Formula; Case; Theory; Remark; Result
atomic H adsorbed on GaN(10-10), with one OH on each top Ga and one H on each top N; surface coverage 1.01 /nm²; r²SCAN+rVV10; "a self-trapped state could be lower; the gap nearly closes, so it's sensitive to the cell and method"; shortest bond from adsorbate H to surface O 0.97 Å
beta-Si3N4; Os substitutional on Si (Os_Si), μ_tot(q = 0) = 0 μB, μ_tot(q = -1) = 1 μB; r2SCAN; "the carrier changes its orbital on the way; from an extrapolated curve; such barriers missed their lab check, and real ones can be far lower"; classical capture barrier from the configuration-coordinate curves (electron capture at charge 0) 0.57 eV